At the LDA level, the cobalt aluminide (11-20) surface (P-6m2, No. 187) (thickness t = 5.4 Å) (remark: doubtful) shows a spin polarisation near the Fermi level of -40.59 %.

At the GGA-PBEsol level, Cu substituting for Ni in MnNiP (P-62m) (11.1% Cu) (remark: doubtful: the average over energy may be far from the value at the Fermi level itself, and can even change the other way) shows a spin polarisation near the Fermi level of -46.75 %.

According to GGA-PBE, the (100) surface of lanthanum manganese iron germanide (LaMnFeGe2) (I-4m2, No. 119) (thickness t = 6.2 Å) (remark: doubtful) has a spin polarisation near the Fermi level of -17.06 %.

According to PBE+D3(BJ), Zr substituting for Ti in beta-TiCl3 (P63/mcm) (16.7% Zr) (remark: doubtful: the k-mesh, or the interpolation on it, may be too coarse) has a spin polarisation near the Fermi level of 34.92 %, a total spin magnetic moment of the cell of 0.935 Bohr magnetons and a largest local magnetic moment (spin contribution) of 0.202 Bohr magnetons.